First-principles data

crystal  symmetry  functional  net magnetic moment μ [Bohr magnetons per atom]
Ca2Au3  Cmcm  DFT-PBE  0.00
tetragonal KIr$_2$Ge$_2$  I4/mmm  DFT-r2SCAN  0.00